| formula | method | remark | result |
|---|---|---|---|
| the gas-phase ligand exchange HfF4 + Al(C2H5)3 → Hf(C2H5)F3 + Al(C2H5)2F | PW6B95-D3(BJ)//ωB97X-D3(BJ) | not checked against measurements; one step's saddle wasn't found in DFT | enthalpy of the singlet transition state for step 2 of 2 relative to the separated reactants at 298 K -54.5 kJ mol⁻¹ |
| homogeneous gas reaction in which MoO2F2 and AlH3 swap ligands to yield MoH(O)2F and AlH2F | PW6B95-D3(BJ)//ωB97X-D3(BJ) | not checked against measurements | enthalpy of the singlet transition state for step 2 of 2 relative to the separated reactants at 298 K -102.2 kJ mol⁻¹ |
| homogeneous gas reaction in which InF3 and BH3 swap ligands to yield InHF2 and BH2F | r²SCAN-D4//ωB97X-D3(BJ) | not checked against measurements | enthalpy of the singlet transition state for step 2 of 2 relative to the separated reactants at 298 K -137.0 kJ mol⁻¹ |
| gas-phase ligand exchange SiHCl3 + Al(N(CH3)2)3 → SiCl3N(CH3)2 + AlH(N(CH3)2)2 | PBE0-D3(BJ)//ωB97X-D3(BJ) | not checked against measurements; part of the path wasn't followed, so the barrier may be higher; a far lower saddle may exist | 298 K enthalpy of the transition structure on the singlet PES relative to infinitely separated reactants 5.6 kJ mol⁻¹ |